DFT results

According to SevenNet-0 (machine-learned potential), As2EuPdPt (P4/nmm) (-3% equibiaxial strain in (001)) has an energy relative to the unstrained cell of 8.022 meV/atom and a mean in-plane stress, positive in tension of -2.300 GPa. At the PET-OMAD-S (machine-learned potential) level, ordered Hf0.25Ti0.75Si0.5Ge0.5 (Pm) (-0.75% equibiaxial strain in (001)) shows an energy relative to the unstrained cell of 1.292 meV/atom and a mean in-plane stress, positive in tension of -1.778 GPa. At the PBEsol level, ordered Mg0.5Zn0.5O (R-3m) ([0001] axis strained uniaxially by -1.5%) shows an energy relative to the unstrained cell of 1.828 meV/atom and a uniaxial stress, positive in tension of -4.075 GPa. At the PBEsol level, O4SiTi (Cmmm) ([001] axis strained uniaxially by +1.5%) shows an energy relative to the unstrained cell of 2.723 meV/atom and a uniaxial stress, positive in tension of 6.528 GPa. At the PBE level, ordered Hf0.25Zr0.75O2 (Pmm2) (+0.5% equibiaxial strain in (010)) shows an energy relative to the unstrained cell of 0.420 meV/atom and a mean in-plane stress, positive in tension of 1.164 GPa. At the PBEsol level, SnSi3Ge4 (P-43m) (-2% biaxial strain in the (001) plane) shows an energy relative to the unstrained cell of 7.900 meV/atom and a mean in-plane stress, positive in tension of -2.760 GPa. According to GFN1-xTB (tight binding), ordered Sn0.25Si0.75 (P-4m2) (-1.5% equibiaxial strain in (001)) has an energy relative to the unstrained cell of 3.541 meV/atom and a mean in-plane stress, positive in tension of -1.613 GPa. According to PET-OMat-S (machine-learned potential), CoIrMo6 (Pm-3) (+0.75% equibiaxial strain in (111)) has an energy relative to the unstrained cell of 1.790 meV/atom and a mean in-plane stress, positive in tension of 2.510 GPa.